Simulation summary

With rev-vdW-DF2, we obtain for the band of the Si-O stretch of O bonded to Si and Zr (one mode per cell) at the reacting site before the step Zr-O-H* + HfCl4 → Zr-O-HfCl3* + HCl (earlier: ZrCl4 binds at O-H and loses Cl as HCl, then H2O replaces the grafted group's Cl with OH, releasing HCl (three times)) on OH-terminated α-cristobalite SiO2(101) with 4.9 single Si-OH groups per nm² (simulation cell of 1.6 nm²) (remark: not checked against measurements) an out-of-plane IR intensity per cell of 490 km/mol.